Computed values

r²SCAN run on low-density non-crystalline InGaZnO₄ (mass density 5.24 g/cm³), O atom (bonded to 2 Ga and 1 Zn; 3.57 Å from the defect) at interstitial H (charge +1; as a hydroxyl; nearest metals Zn at 2.4 Å, Zn at 2.4 Å, In at 2.7 Å, In at 2.7 Å and In at 2.7 Å) (remark: not checked against measurements; a learned potential made the glass; without the cell's charged background, about 0.2 eV higher per unit of positive charge; with the core hole its sign may differ) finished: initial-state ΔBE(O 1s) vs. the O mean in the defect-free film = 0.18 eV, initial-state oxygen 1s core-electron binding energy minus that of the same atom without the defect = 0.14 eV